Relaxed structures from a DFT study of these cases:
- MoOCl4 adsorbed on bare NiAl(110)
- the reaction MoOCl4 → MoOCl3* + Cl* on bare NiAl(110)
- the reaction MoOCl4 → MoCl4* + O* on bare NiAl(110)

They can include metastable forms and reference structures, such as a clean host or a free molecule. Learned potentials proposed many of the starting structures, and made any amorphous part.

A slab (Al32Cl4MoNi32O), relaxed in r2SCAN+rVV10 with the first 32 atoms held:
70
Lattice="11.4299 0 0 -5.7149 8.0822 0 0 0 25" pbc="T T F"
Al 1.429 0 6
Al 4.286 0 6
Al 7.144 0 6
Al 10.001 0 6
Ni 0 2.021 6
Ni 2.858 2.021 6
Ni 5.715 2.021 6
Ni 8.572 2.021 6
Al -1.429 4.041 6
Al 1.429 4.041 6
Al 4.286 4.041 6
Al 7.144 4.041 6
Ni -2.858 6.062 6
Ni 0 6.062 6
Ni 2.858 6.062 6
Ni 5.715 6.062 6
Ni 0 0 8.021
Ni 2.858 0 8.021
Ni 5.715 0 8.021
Ni 8.572 0 8.021
Al -1.429 2.021 8.021
Al 1.429 2.021 8.021
Al 4.286 2.021 8.021
Al 7.144 2.021 8.021
Ni -2.858 4.041 8.021
Ni 0 4.041 8.021
Ni 2.858 4.041 8.021
Ni 5.715 4.041 8.021
Al -4.286 6.062 8.021
Al -1.429 6.062 8.021
Al 1.429 6.062 8.021
Al 4.286 6.062 8.021
Al 1.419 0 9.997
Al 7.165 0.013 10.044
Al 10.004 0.006 10.04
Ni 0.022 2.024 9.968
Ni 2.882 2.02 10.045
Al -1.426 4.044 9.998
Al 1.435 4.049 10.019
Al 7.134 4.047 10.012
Al 4.286 4.055 10.007
Ni -2.842 6.067 10.044
Ni 5.716 6.06 9.986
Al -1.446 8.08 10.016
Ni 5.695 2.008 10.058
Ni 8.56 2.027 10.06
Ni -0.004 6.075 10.071
Ni 2.834 6.084 10.078
Ni 0.044 0.013 11.918
Ni 2.782 0.006 11.879
Ni 5.681 0.008 11.913
Ni -2.854 4.042 11.88
Ni 2.887 4.046 11.898
Ni 5.695 4.037 11.906
Ni -0.017 4.055 11.877
Ni 8.639 0.023 11.977
Al 1.407 2.049 12.107
Al -1.355 2.058 12.061
Al 7.104 6.04 12.117
Al 4.329 6.074 12.115
Al 7.128 2.076 12.162
Al 1.42 6.058 12.23
Al 4.277 2.025 12.282
Al -1.488 6.031 12.259
Cl 7.922 1.085 14.094
O -1.568 6.516 14.126
Mo -0.326 7.715 14.342
Cl 1.375 5.935 14.518
Cl 4.115 1.692 14.59
Cl 6.017 0.094 16.53

A slab (Al32Cl4MoNi32O), relaxed in r2SCAN+rVV10 with the first 32 atoms held:
70
Lattice="11.4299 0 0 -5.7149 8.0822 0 0 0 25" pbc="T T F"
Al 1.429 0 6
Al 4.286 0 6
Al 7.144 0 6
Al 10.001 0 6
Ni 0 2.021 6
Ni 2.858 2.021 6
Ni 5.715 2.021 6
Ni 8.572 2.021 6
Al -1.429 4.041 6
Al 1.429 4.041 6
Al 4.286 4.041 6
Al 7.144 4.041 6
Ni -2.858 6.062 6
Ni 0 6.062 6
Ni 2.858 6.062 6
Ni 5.715 6.062 6
Ni 0 0 8.021
Ni 2.858 0 8.021
Ni 5.715 0 8.021
Ni 8.572 0 8.021
Al -1.429 2.021 8.021
Al 1.429 2.021 8.021
Al 4.286 2.021 8.021
Al 7.144 2.021 8.021
Ni -2.858 4.041 8.021
Ni 0 4.041 8.021
Ni 2.858 4.041 8.021
Ni 5.715 4.041 8.021
Al -4.286 6.062 8.021
Al -1.429 6.062 8.021
Al 1.429 6.062 8.021
Al 4.286 6.062 8.021
Al 1.41 0.003 10.036
Al 7.158 0 10.002
Al 9.989 0.002 10.012
Ni 5.691 2.016 10.048
Ni 8.565 2.025 9.973
Al -1.43 4.042 10.003
Al 1.435 4.046 10.017
Al 4.286 4.045 10.008
Al 7.143 4.043 10.017
Ni -0.016 6.069 10.041
Ni 2.86 6.058 9.984
Al -1.417 8.081 10.023
Ni 0.018 2.023 10.064
Ni 2.861 2.011 10.065
Ni -2.854 6.073 10.072
Ni 5.733 6.065 10.051
Ni 2.868 0.017 11.914
Ni 5.795 0.002 11.877
Ni 8.562 0.006 11.92
Ni 11.335 0.012 11.905
Ni -0.008 4.044 11.885
Ni 2.879 4.031 11.899
Ni 5.699 4.045 11.893
Ni -2.842 4.057 11.884
Al 7.178 2.043 12.099
Al 9.944 2.049 12.094
Al 1.47 6.04 12.112
Al 4.248 6.061 12.115
Al 1.431 2.055 12.23
Al -4.288 6.069 12.234
Al 4.304 2.022 12.276
Al -1.382 6.036 12.265
O -1.315 6.529 14.111
Cl 1.041 1.484 14.368
Mo -2.501 7.788 14.351
Cl -4.315 6.124 14.527
Cl 4.576 1.706 14.582
Cl 2.773 0.031 16.607

A slab (Al32Cl4MoNi32O), relaxed in r2SCAN+rVV10 with the first 32 atoms held:
70
Lattice="11.4299 0 0 -5.7149 8.0822 0 0 0 25" pbc="T T F"
Al 1.429 0 6
Al 4.286 0 6
Al 7.144 0 6
Al 10.001 0 6
Ni 0 2.021 6
Ni 2.858 2.021 6
Ni 5.715 2.021 6
Ni 8.572 2.021 6
Al -1.429 4.041 6
Al 1.429 4.041 6
Al 4.286 4.041 6
Al 7.144 4.041 6
Ni -2.858 6.062 6
Ni 0 6.062 6
Ni 2.858 6.062 6
Ni 5.715 6.062 6
Ni 0 0 8.021
Ni 2.858 0 8.021
Ni 5.715 0 8.021
Ni 8.572 0 8.021
Al -1.429 2.021 8.021
Al 1.429 2.021 8.021
Al 4.286 2.021 8.021
Al 7.144 2.021 8.021
Ni -2.858 4.041 8.021
Ni 0 4.041 8.021
Ni 2.858 4.041 8.021
Ni 5.715 4.041 8.021
Al -4.286 6.062 8.021
Al -1.429 6.062 8.021
Al 1.429 6.062 8.021
Al 4.286 6.062 8.021
Al 1.447 0.001 10.035
Al 4.3 0.001 10.008
Al 7.129 0 10.002
Ni 5.718 2.024 9.974
Ni 8.596 2.014 10.049
Al -1.428 4.043 10.009
Al 1.423 4.045 10.018
Al 4.286 4.041 10.004
Al 7.143 4.041 10.018
Ni -2.874 6.063 10.049
Ni -0.003 6.058 9.983
Ni 2.874 6.068 10.04
Al 4.277 8.081 10.024
Ni 0.001 2.012 10.066
Ni 2.839 2.021 10.061
Ni 5.712 6.072 10.074
Ni -0.006 0.018 11.917
Ni 2.953 0.006 11.896
Ni 5.722 0.003 11.919
Ni 8.493 0.001 11.876
Ni -2.844 4.042 11.893
Ni -0.019 4.027 11.9
Ni 2.863 4.04 11.886
Ni 5.699 4.054 11.886
Al 4.337 2.043 12.101
Al 7.106 2.04 12.097
Al 1.387 6.04 12.107
Al -1.391 6.056 12.117
Al -4.283 6.066 12.236
Al 1.431 2.045 12.251
Al 9.984 2.02 12.273
Al 4.239 6.032 12.261
O 4.162 6.534 14.1
Cl 1.742 1.546 14.415
Mo 5.339 7.8 14.351
Cl -4.26 6.153 14.528
Cl 9.67 1.7 14.577
Cl 0.039 0.017 16.615

A slab (Al32Cl4MoNi32O), relaxed in r2SCAN+rVV10 with the first 32 atoms held:
70
Lattice="11.4299 0 0 -5.7149 8.0822 0 0 0 25" pbc="T T F"
Al 1.429 0 6
Al 4.286 0 6
Al 7.144 0 6
Al 10.001 0 6
Ni 0 2.021 6
Ni 2.858 2.021 6
Ni 5.715 2.021 6
Ni 8.572 2.021 6
Al -1.429 4.041 6
Al 1.429 4.041 6
Al 4.286 4.041 6
Al 7.144 4.041 6
Ni -2.858 6.062 6
Ni 0 6.062 6
Ni 2.858 6.062 6
Ni 5.715 6.062 6
Ni 0 0 8.021
Ni 2.858 0 8.021
Ni 5.715 0 8.021
Ni 8.572 0 8.021
Al -1.429 2.021 8.021
Al 1.429 2.021 8.021
Al 4.286 2.021 8.021
Al 7.144 2.021 8.021
Ni -2.858 4.041 8.021
Ni 0 4.041 8.021
Ni 2.858 4.041 8.021
Ni 5.715 4.041 8.021
Al -4.286 6.062 8.021
Al -1.429 6.062 8.021
Al 1.429 6.062 8.021
Al 4.286 6.062 8.021
Al 1.429 0 10.017
Al 10.002 0 10.004
Ni 0.005 2.017 9.973
Ni 2.881 2.027 10.05
Al -1.416 4.04 10.009
Al 1.413 4.042 10.002
Al 4.276 4.043 10.026
Al 7.163 4.039 10.033
Ni -2.874 6.06 10.049
Ni -0.003 6.066 9.983
Ni 2.873 6.055 10.041
Al -1.429 8.08 10.008
Al 1.423 8.078 10.018
Ni 5.714 2.031 10.067
Ni 8.554 2.018 10.063
Ni 5.712 6.051 10.073
Ni 5.694 0.013 11.899
Ni -2.762 4.033 11.898
Ni 0.007 4.037 11.92
Ni 2.775 4.041 11.876
Ni 5.713 4.023 11.916
Ni -2.844 8.08 11.893
Ni 2.865 8.08 11.886
Ni 5.7 8.067 11.886
Al -1.375 1.995 12.098
Al 1.392 2 12.098
Al -1.391 6.066 12.115
Al 1.386 6.084 12.111
Al 7.146 1.991 12.243
Al -4.282 6.055 12.237
Al 4.268 2.022 12.274
Al 4.24 6.088 12.263
O 4.176 5.592 14.105
Cl 7.483 2.506 14.4
Mo 5.355 4.328 14.353
Cl 7.181 5.978 14.53
Cl 3.968 2.345 14.576
Cl 5.776 4.012 16.613

A slab (Al32Cl4MoNi32O), relaxed in r2SCAN+rVV10 with the first 32 atoms held:
70
Lattice="11.4299 0 0 -5.7149 8.0822 0 0 0 25" pbc="T T F"
Al 1.429 0 6
Al 4.286 0 6
Al 7.144 0 6
Al 10.001 0 6
Ni 0 2.021 6
Ni 2.858 2.021 6
Ni 5.715 2.021 6
Ni 8.572 2.021 6
Al -1.429 4.041 6
Al 1.429 4.041 6
Al 4.286 4.041 6
Al 7.144 4.041 6
Ni -2.858 6.062 6
Ni 0 6.062 6
Ni 2.858 6.062 6
Ni 5.715 6.062 6
Ni 0 0 8.021
Ni 2.858 0 8.021
Ni 5.715 0 8.021
Ni 8.572 0 8.021
Al -1.429 2.021 8.021
Al 1.429 2.021 8.021
Al 4.286 2.021 8.021
Al 7.144 2.021 8.021
Ni -2.858 4.041 8.021
Ni 0 4.041 8.021
Ni 2.858 4.041 8.021
Ni 5.715 4.041 8.021
Al -4.286 6.062 8.021
Al -1.429 6.062 8.021
Al 1.429 6.062 8.021
Al 4.286 6.062 8.021
Ni 2.869 2.009 9.989
Ni 5.714 2.013 9.987
Al -1.421 4.045 10.029
Al 1.423 4.025 9.978
Al 4.283 4.032 10.024
Al 7.144 4.043 9.986
Ni -2.868 6.07 10.048
Ni 0.01 6.068 9.973
Al -1.418 8.077 9.992
Al 7.166 0.001 10.051
Ni -0.028 1.999 10.058
Ni 8.591 2.015 10.083
Ni 2.862 6.058 10.076
Ni 5.709 6.075 10.096
Al -4.288 8.075 10.067
Al 4.247 8.07 10.058
Ni 0.063 4.027 11.889
Ni 2.79 3.996 11.885
Ni 5.759 4.021 11.878
Ni 8.534 4.046 11.888
Ni -2.728 8.081 11.904
Ni -0.029 8.076 11.895
Ni 11.328 0.031 11.975
Ni 8.509 0.03 12.118
Al 1.464 1.977 12.076
Al 4.299 2.043 12.138
Al 7.09 2.054 12.089
Al -1.383 6.022 12.095
Al 1.381 6.021 12.081
Al -1.409 2.08 12.228
Al 4.271 5.925 12.179
Al -4.269 6.057 12.215
O 4.322 6.08 14.028
Mo 4.79 7.758 14.28
Cl 8.118 0.08 14.358
Cl -1.083 2.353 14.444
Cl -4.208 6.847 14.367
Cl 11.027 0.05 16.488

A slab (Al32Cl4MoNi32O), relaxed in r2SCAN+rVV10 with the first 32 atoms held:
70
Lattice="11.4299 0 0 -5.7149 8.0822 0 0 0 25" pbc="T T F"
Al 1.429 0 6
Al 4.286 0 6
Al 7.144 0 6
Al 10.001 0 6
Ni 0 2.021 6
Ni 2.858 2.021 6
Ni 5.715 2.021 6
Ni 8.572 2.021 6
Al -1.429 4.041 6
Al 1.429 4.041 6
Al 4.286 4.041 6
Al 7.144 4.041 6
Ni -2.858 6.062 6
Ni 0 6.062 6
Ni 2.858 6.062 6
Ni 5.715 6.062 6
Ni 0 0 8.021
Ni 2.858 0 8.021
Ni 5.715 0 8.021
Ni 8.572 0 8.021
Al -1.429 2.021 8.021
Al 1.429 2.021 8.021
Al 4.286 2.021 8.021
Al 7.144 2.021 8.021
Ni -2.858 4.041 8.021
Ni 0 4.041 8.021
Ni 2.858 4.041 8.021
Ni 5.715 4.041 8.021
Al -4.286 6.062 8.021
Al -1.429 6.062 8.021
Al 1.429 6.062 8.021
Al 4.286 6.062 8.021
Al 1.428 0.001 9.986
Al 4.295 0.004 10.031
Ni 2.846 2.028 10.048
Ni 5.723 2.029 9.974
Al 4.297 4.035 9.991
Ni 2.87 6.05 9.988
Ni 5.713 6.054 9.986
Al 1.423 8.067 9.979
Al 4.284 8.073 10.024
Ni -0.004 2.034 10.096
Ni 8.577 2.017 10.075
Al -1.467 4.028 10.057
Al 1.427 4.034 10.067
Al 7.166 4.042 10.052
Ni -0.026 6.04 10.06
Ni -2.839 6.056 10.084
Ni 2.814 0.006 11.889
Ni 2.986 4.04 11.903
Ni 5.683 4.035 11.894
Ni 2.792 8.039 11.885
Ni -5.671 8.063 11.879
Ni 0.065 8.068 11.892
Ni -0.102 4.071 11.974
Al 4.331 1.982 12.095
Al 7.097 1.981 12.079
Ni 8.515 4.073 12.117
Al 1.467 6.018 12.076
Al 4.299 6.084 12.138
Al 7.089 6.094 12.089
Al 9.986 1.884 12.176
Al 1.445 2.017 12.219
Al -1.411 6.121 12.221
O -1.404 2.042 14.027
Mo -0.93 3.717 14.282
Cl 1.494 2.804 14.376
Cl 8.116 4.138 14.358
Cl -1.065 6.404 14.434
Cl -0.421 4.102 16.491

A slab (Al32Cl4MoNi32O, net moment 1.5 μB), relaxed in r2SCAN+rVV10 with the first 32 atoms held:
70
Lattice="11.4299 0 0 -5.7149 8.0822 0 0 0 25" pbc="T T F"
Al 1.429 0 6
Al 4.286 0 6
Al 7.144 0 6
Al 10.001 0 6
Ni 0 2.021 6
Ni 2.858 2.021 6
Ni 5.715 2.021 6
Ni 8.572 2.021 6
Al -1.429 4.041 6
Al 1.429 4.041 6
Al 4.286 4.041 6
Al 7.144 4.041 6
Ni -2.858 6.062 6
Ni 0 6.062 6
Ni 2.858 6.062 6
Ni 5.715 6.062 6
Ni 0 0 8.021
Ni 2.858 0 8.021
Ni 5.715 0 8.021
Ni 8.572 0 8.021
Al -1.429 2.021 8.021
Al 1.429 2.021 8.021
Al 4.286 2.021 8.021
Al 7.144 2.021 8.021
Ni -2.858 4.041 8.021
Ni 0 4.041 8.021
Ni 2.858 4.041 8.021
Ni 5.715 4.041 8.021
Al -4.286 6.062 8.021
Al -1.429 6.062 8.021
Al 1.429 6.062 8.021
Al 4.286 6.062 8.021
Al 1.426 -0.001 10.018
Al 4.29 0.002 10.007
Ni -0.008 2.014 9.974
Al -1.416 4.038 10.003
Al 1.407 4.039 9.997
Al 4.276 4.04 10.049
Al 7.173 4.041 10.013
Ni -2.867 6.063 10.039
Ni -0.005 6.062 9.98
Al 1.425 8.074 10.017
Al 4.285 8.079 10.008
Ni 2.875 2.026 10.05
Ni 5.727 2.028 10.061
Ni 8.553 2.015 10.056
Ni 5.713 6.049 10.077
Ni 2.874 6.052 10.051
Ni 2.875 -0.001 11.885
Ni 5.702 0.016 11.898
Ni -2.769 4.034 11.887
Ni -0.01 4.036 11.917
Ni 2.732 4.035 11.879
Ni 5.776 4.001 11.891
Ni 2.858 8.078 11.89
Ni 5.696 8.062 11.89
Al -1.389 1.994 12.11
Al 1.379 1.991 12.091
Al -1.393 6.072 12.112
Al 1.379 6.085 12.114
Al 4.278 2.027 12.245
Al -4.269 6.051 12.23
Al 7.157 2 12.292
Al 4.25 6.07 12.268
O 4.205 5.531 14.014
Mo 5.444 4.3 14.442
Cl 3.873 2.406 14.509
Cl 7.357 2.409 14.5
Cl -4.23 6.012 14.538
Cl 5.744 4.02 16.709

A slab (Al32Cl4MoNi32O, net moment 1.3 μB), relaxed in r2SCAN+rVV10 with the first 32 atoms held:
70
Lattice="11.4299 0 0 -5.7149 8.0822 0 0 0 25" pbc="T T F"
Al 1.429 0 6
Al 4.286 0 6
Al 7.144 0 6
Al 10.001 0 6
Ni 0 2.021 6
Ni 2.858 2.021 6
Ni 5.715 2.021 6
Ni 8.572 2.021 6
Al -1.429 4.041 6
Al 1.429 4.041 6
Al 4.286 4.041 6
Al 7.144 4.041 6
Ni -2.858 6.062 6
Ni 0 6.062 6
Ni 2.858 6.062 6
Ni 5.715 6.062 6
Ni 0 0 8.021
Ni 2.858 0 8.021
Ni 5.715 0 8.021
Ni 8.572 0 8.021
Al -1.429 2.021 8.021
Al 1.429 2.021 8.021
Al 4.286 2.021 8.021
Al 7.144 2.021 8.021
Ni -2.858 4.041 8.021
Ni 0 4.041 8.021
Ni 2.858 4.041 8.021
Ni 5.715 4.041 8.021
Al -4.286 6.062 8.021
Al -1.429 6.062 8.021
Al 1.429 6.062 8.021
Al 4.286 6.062 8.021
Al 1.45 0.007 10.04
Al 4.307 0.013 10.001
Al 7.133 0.006 10.018
Al 9.981 0.003 9.998
Ni 5.694 2.031 10.025
Ni 8.593 2.028 10.028
Al -1.426 4.042 10.001
Al 1.424 4.047 9.998
Al 4.282 4.06 10.016
Al 7.144 4.057 9.995
Ni 0.005 6.073 10.006
Ni 0.012 2.015 10.06
Ni 2.849 2.019 10.096
Ni -2.868 6.091 10.061
Ni 2.878 6.062 10.058
Ni 5.701 6.082 10.097
Ni 8.529 0.009 11.884
Ni 11.387 0.04 11.889
Ni 0.013 4.019 11.893
Ni 2.808 4.034 11.901
Ni 8.559 4.049 11.889
Ni 5.743 4.073 11.891
Ni -2.762 8.055 11.907
Al -1.395 5.966 12.049
Ni 0.032 8.05 11.957
Al 7.141 2.057 12.059
Al 4.309 2.163 12.126
Al 1.409 6.04 12.12
Al -1.461 2.067 12.205
Al -4.271 6.071 12.239
Al 1.398 2.026 12.327
Al 4.231 5.993 12.346
Cl 4.353 0.546 13.79
O 4.258 6.498 14.134
Mo 5.365 7.922 14.18
Cl 9.513 1.579 14.604
Cl -4.203 6.433 14.608
Cl 1.342 1.731 14.654

A slab (Al32Cl4MoNi32O, net moment 2.7 μB), relaxed in r2SCAN+rVV10 with the first 32 atoms held:
70
Lattice="11.4299 0 0 -5.7149 8.0822 0 0 0 25" pbc="T T F"
Al 1.429 0 6
Al 4.286 0 6
Al 7.144 0 6
Al 10.001 0 6
Ni 0 2.021 6
Ni 2.858 2.021 6
Ni 5.715 2.021 6
Ni 8.572 2.021 6
Al -1.429 4.041 6
Al 1.429 4.041 6
Al 4.286 4.041 6
Al 7.144 4.041 6
Ni -2.858 6.062 6
Ni 0 6.062 6
Ni 2.858 6.062 6
Ni 5.715 6.062 6
Ni 0 0 8.021
Ni 2.858 0 8.021
Ni 5.715 0 8.021
Ni 8.572 0 8.021
Al -1.429 2.021 8.021
Al 1.429 2.021 8.021
Al 4.286 2.021 8.021
Al 7.144 2.021 8.021
Ni -2.858 4.041 8.021
Ni 0 4.041 8.021
Ni 2.858 4.041 8.021
Ni 5.715 4.041 8.021
Al -4.286 6.062 8.021
Al -1.429 6.062 8.021
Al 1.429 6.062 8.021
Al 4.286 6.062 8.021
Al 1.423 0.018 10.006
Al 10 0.001 9.993
Ni -0.015 2.043 9.978
Ni 8.56 2.009 10.041
Al 4.288 4.047 9.998
Al 7.156 4.041 10.031
Al -1.427 4.058 9.993
Al 1.418 4.053 10.028
Ni -2.857 6.063 9.983
Ni 5.751 6.076 10.001
Al 1.436 8.079 10.003
Al 4.282 0.003 10.059
Ni 2.879 2.008 10.093
Ni 5.722 2.013 10.074
Ni -0.04 6.09 10.1
Ni 2.841 6.069 10.065
Ni 8.616 0.01 11.888
Ni 11.383 0.027 11.873
Ni 2.774 0.148 11.926
Ni -2.776 3.998 11.875
Ni 5.68 4.025 11.894
Ni -0.057 4.108 11.921
Ni 2.885 4.052 11.902
Ni 0.079 8.069 11.954
Al -1.387 2.032 12.12
Al 1.358 2.111 12.099
Al 7.071 5.997 12.136
Al 4.337 6.061 12.1
Al 7.174 2.069 12.235
Al 1.47 6.032 12.228
Al 4.298 2.041 12.312
Al -1.38 6.072 12.643
O -3.017 6.686 13.051
Mo 6.072 0.046 14.318
Cl 2.273 6.636 14.495
Cl 4.162 1.556 14.634
Cl 7.471 1.999 14.611
Cl -0.902 6.175 14.974
